{"formula": "a free-standing (001) film of 6 cation layers cut from monoclinic (P21/c) Hf0.5Zr0.5O2", "case": "Hf and Zr in alternate planes, 2×1 cell, bare, doped with 2 La for Hf and 1 O vacancy per 53 Å² cell, dopants in the second cation layer at the face with the lower vacuum level before doping", "xc": "r2SCAN+rVV10", "remark": "not checked against measurements; the doped film is only metastable", "average effective coordination number (ECN) of lanthanum atoms": 6.25, "average La bond length [Å]": 2.434, "average Bader effective charge of La [e]": 2.13, "min. La–La pair distance [Å]": 3.68, "nearest oxygen vacancy–lanthanum distance [Å]": 1.66, "mean per-bond change in bond vector at large distances from the dopants [Å]": 0.05}